We ran r2SCAN on K3Na2PuO6 (C2/m) and found that its m$_e$* is 12.00 m_e.
When monoclinic Sb$_2$Te$_2$O$_7$ (C2/m, No. 12) is calculated with r²SCAN + spin-orbit coupling, the valence-band spin splitting is 0.00 meV, the α (VB spin splitting) is 0.00 eV Å, the spin splitting Δ$_{CB}$ is 0.00 meV and the SOC-induced spin-splitting parameter α (conduction band) is 0.00 eV Å.
We ran HSE06 on BaHgO2 (P6322) and found that its calculated electronic band gap is 3.80 eV.
We ran r2SCAN on cubic SnP$_2$O$_7$ (tin(IV) pyrophosphate) (Pa$\bar{3}$, No. 205) and found that its V$_{zz}$(Sn) is -1.33 ×10²¹ V/m², its quadrupole asymmetry parameter for tin is 0.00, its V$_{zz}$(P) is 5.01 ×10²¹ V/m² and its quadrupole asymmetry parameter for phosphorus is 0.00.